Calculations on Hg2AsCl (Pmma) with r²SCAN+D4 yield an electron band mass of 0.12 m_e.

Calculations on Zn2Si2As3P (Fmm2) with r²SCAN+D4 yield an electron band mass of 0.20 m_e.

Calculations on GeO2 (I-42d) with r2SCAN yield an electron band mass of 0.50 m_e.

Calculations on AgZn2InTe4 (I-42m) with r²SCAN+rVV10 yield an electron band mass of 0.10 m_e.